First-principles data

The Va_{O}–H_{i} pair in hafnium zirconium oxide HfZrO4 (Pc) (on the O sublattice with 2 Hf and 2 Zr neighbours, average bond length 2.19 Å, total magnetization 0 μB for q = -1 and 1 μB for q = -2, in a metastable structure at q = -2) was studied in DFT-HSE06, where its (2−/−) CTL above the VBM equals 5.33 eV and its (2−/−) CTL below the CBM equals 0.29 eV. The O_{C}–Sc_{Si} pair in 4H-SiC (hexagonal C site plus cubic (k) Si site, M(q = 0) = 1 μ_B, M(q = -1) = 0 μ_B) was studied in DFT-HSE06, where its (−/0) CTL above the VBM equals 2.61 eV and its (−/0) CTL below the CBM equals 0.53 eV.